First-principles data

We ran PBEsol on InNa2H5 (#123) and found that its volume is 14.4 Å³ per atom.
We ran HSE06 on L10 CuAu (#123) (-4.5% isotropic strain within the (100) plane) (remark: doubtful) and found that its total energy per atom referenced to zero strain is 32.15 meV per atom.